cubic Ag1 La1 Mg1 Y1 (#216) / DFT-r2SCAN / formation energy per atom: -0.13 eV per atom
tetragonal Al4 Ge2 La2 Pd1 (#139) / DFT-r2SCAN (remark: metallic, and in good metals electrons carry most of the heat) / electronic thermal conductivity LσT at 300 K (Wiedemann–Franz): 16 W m⁻¹ K⁻¹ / Pugh's ratio B/G: 1.51 / speed of sound (longitudinal): 5.28 km/s / transverse sound velocity: 3.13 km/s / mean sound velocity v_m: 3.47 km/s / T_D: 374 K / glass limit of κ_lat: 0.84 W m⁻¹ K⁻¹
orthorhombic Br1 Cl5 Cs2 Pb2 (#38) / r2SCAN+rVV10 / effective mass of holes in the a direction: 0.26 m0 / b-axis hole effective mass: 0.26 m0 / hole eff. mass (c direction): 0.35 m0
orthorhombic Bi1 K1 Sr1 (#62) / r2SCAN+rVV10 / Pugh's ratio B/G: 1.95 / speed of sound (longitudinal): 2.72 km/s / transverse sound velocity: 1.50 km/s / mean sound velocity v_m: 1.67 km/s / T_D: 144 K / glass limit of κ_lat: 0.27 W m⁻¹ K⁻¹
rhombohedral Au2 Ba3 (#167) / DFT-r2SCAN / volume per atom: 44.2 Å³ per atom
monoclinic Co1 N2 Sr2 (#12) / DFT-r2SCAN / mean Bader atomic volume of strontium: 18.9 Å3 / mean Bader atomic volume of cobalt: 17.2 Å3 / mean Bader atomic volume of nitrogen: 17.0 Å3
monoclinic Ge2 P3 Sc6 Se1 (#12) / DFT-r2SCAN / average partial charge on scandium by Bader partitioning: 1.65 e / average partial charge on germanium by Bader partitioning: -1.60 e / average partial charge on phosphorus by Bader partitioning: -1.77 e / average partial charge on selenium by Bader partitioning: -1.38 e
tetragonal Co1 Ge2 Ir1 Y1 (#119) / DFT-r2SCAN / germanium 4s occupation number per atom: 1.3 / DOS-weighted average of E − E_F over occupied Ge 4s states: -9.89 eV / germanium 4p occupation number per atom: 3.0 / DOS-weighted average of E − E_F over occupied Ge 4p states: -4.14 eV
CsEuF3 (Pm-3m) / DFT-r2SCAN / interband absorption edge: 1.87 eV / solar absorptivity of the opaque material: 93 % / fraction of daylight transmitted by a 10-nm-thick film: 85 % / average interband contribution to Im(ε) in the 800–2500 nm range: 0.08
Au4In3 (I4/mmm) / DFT-r2SCAN / mean Bader atomic volume of gold: 22.3 Å3 / mean Bader atomic volume of indium: 17.7 Å3
Ca2AlGeP (P21/m) / DFT-r2SCAN / C11: 69.8 GPa / C12: 40.7 GPa / C13: 42.9 GPa / C22: 116 GPa / C23: 21.1 GPa / C33: 94.4 GPa
orthorhombic Ir1 La1 Pd1 (#74) / DFT-r2SCAN / lanthanum 5d occupation number per atom: 2.2 / DOS-weighted average of E − E_F over occupied La 5d states: -3.02 eV / lanthanum 4f occupation number per atom: 0.2 / DOS-weighted average of E − E_F over occupied La 4f states: -2.21 eV / iridium 5d occupation number per atom: 8.0 / DOS-weighted average of E − E_F over occupied Ir 5d states: -2.58 eV
monoclinic As1 N2 Pu4 Sb2 (#12) / DFT-r2SCAN / plutonium 6d occupation number per atom: 2.0 / DOS-weighted average of E − E_F over occupied Pu 6d states: -3.30 eV / plutonium 5f occupation number per atom: 5.2 / DOS-weighted average of E − E_F over occupied Pu 5f states: -1.14 eV / antimony 5s occupation number per atom: 1.4 / DOS-weighted average of E − E_F over occupied Sb 5s states: -8.70 eV
trigonal Ga1 Np1 O6 Sr1 (#163) / DFT-r2SCAN / average partial charge on strontium by Bader partitioning: 1.71 e / average partial charge on gallium by Bader partitioning: 2.02 e / average partial charge on neptunium by Bader partitioning: 2.92 e / average partial charge on oxygen by Bader partitioning: -1.11 e
monoclinic In1 Pd4 Pt2 (#12) / DFT-r2SCAN / C44: 75.3 GPa / C55: 45.5 GPa / C66: 91.9 GPa / C15: -24.2 GPa / C25: 7.9 GPa / C35: 19.3 GPa
Ba4SnBi4 (P42/nmc) / r2SCAN+rVV10 / DOS at the Fermi level: 0.080 per eV per atom
CoPtSbO6 (P-31c) / DFT-r2SCAN / avg. spin mag. moment per Co (own + induced): 3.99 μB
monoclinic sulphur hexafluoride (SF6) (#12) / r2SCAN+rVV10 / average partial charge on sulfur by Bader partitioning: 4.12 e / average partial charge on fluorine by Bader partitioning: -0.69 e
Ag6ZnGa8 (R-3) / DFT-r2SCAN / gallium 4p occupation number per atom: 2.2 / DOS-weighted average of E − E_F over occupied Ga 4p states: -3.85 eV
hexagonal Ni1 P2 Sc6 (#189) / DFT-r2SCAN / volume per atom: 18.9 Å³ per atom
BaAu2Ga (Pmmn) / DFT-r2SCAN / gallium 4p occupation number per atom: 2.6 / DOS-weighted average of E − E_F over occupied Ga 4p states: -2.95 eV
cubic O1 Zn3 Zr3 (#227) / DFT-r2SCAN / NN Zr–O separation: 2.26 Å / distance between nearest zinc atoms: 2.60 Å
Zr5C3N2 (R-3m) / DFT-r2SCAN / product of resistivity and electron mean free path along the least favourable axis: 21.2 ×10⁻¹⁶ Ω m²
monoclinic Ag2 In2 S6 Sn1 (#12) / r2SCAN shifted to the HSE06 gap / calculated offset of the absorption onset above the band gap: 0.31 eV / direct absorption edge (α = 10 μm⁻¹): 2.77 eV / direct contribution to the absorption coefficient at 589 nm: 5.0 per μm / ideal PCE at 0.5 μm absorber thickness (direct transitions only): 20.3 %